DFT results

Formula	Symmetry	System	Method	Mean nearest-neighbour distance [Å]	Slab thickness d between the centres of the outermost atoms [Å]	Minimum interatomic distance [Å]
(100)-oriented Ge<sub>2</sub>LaPtRh surface	P4/nmm	6.4 Å thick	r2SCAN	2.599	4.790	2.394